{"compound": "Au2 Si2 Yb1", "space_group": "I4/mmm, no. 139", "method": "DFT (r2SCAN)", "lattice constant a [Å]": 4.286, "lattice constant c [Å]": 10.06, "density [g/cm³]": 11.20, "mean distance to the nearest neighbour [Å]": 2.579, "shortest distance between two atoms [Å]": 2.284, "experimental value": "a = 4.287, c = 10.05 Å (ThCr2Si2 type, X-ray powder diffraction)"}
{"compound": "As8Se3", "space_group": "R-3m", "system": "P substituting for Se (6-fold site), 1 in 12", "method": "r2SCAN+D3(BJ)", "lattice constant a [Å]": 3.734, "lattice constant c [Å]": 61.21, "mean distance from the doped site to its 6 nearest neighbours [Å]": 2.758, "change in volume per atom [%]": -0.188}
{"compound": "Cd1 Sb2", "space_group": "I4122, no. 98", "system": "substitutional Si on the Sb site (SiSb), sublattice concentration 1/16", "method": "DFT (r2SCAN)", "lattice constant a [Å]": 8.649, "lattice constant c [Å]": 5.038, "mean distance from the doped site to its 4 nearest neighbours [Å]": 2.599, "change in volume per atom [%]": -2.237}
{"compound": "Hf2 Mo1 Pd1", "space_group": "P4/mmm, no. 123", "method": "DFT (r2SCAN)", "lattice constant a [Å]": 3.323, "lattice constant c [Å]": 6.544, "density [g/cm³]": 12.85, "mean distance to the nearest neighbour [Å]": 2.847, "shortest distance between two atoms [Å]": 2.831}
{"compound": "L12 PtNi3", "space_group": "Pm-3m, no. 221", "system": "substitutional Al on the Ni site (AlNi), sublattice concentration 1/24", "method": "DFT (r2SCAN)", "lattice constant a [Å]": 3.629, "mean distance from the doped site to its 12 nearest neighbours [Å]": 2.580, "change in volume per atom [%]": 0.529}
{"compound": "Fe1 La2 Li1 O6", "space_group": "R-3, no. 148", "system": "substitutional Pd on the Fe site (PdFe), sublattice concentration 1/4", "method": "DFT (r2SCAN)", "remark": "not the ground state", "lattice constant a [Å]": 5.488, "lattice constant c [Å]": 13.13, "mean distance from the doped site to its 6 nearest neighbours [Å]": 1.958, "change in volume per atom [%]": 1.808}
{"compound": "Al1 N1 Ti2", "space_group": "R3m, no. 160", "method": "DFT (r2SCAN)", "lattice constant a [Å]": 2.968, "lattice constant c [Å]": 20.56}
{"compound": "Nb1 O4 Tl3", "space_group": "Imm2, no. 44", "system": "substitutional Pb on the Tl site (PbTl) (3-fold site), sublattice concentration 1/12", "method": "DFT (r2SCAN)", "lattice constant a [Å]": 6.165, "lattice constant b [Å]": 8.355, "lattice constant c [Å]": 6.617, "mean distance from the doped site to its 3 nearest neighbours [Å]": 2.275, "change in volume per atom [%]": -0.538}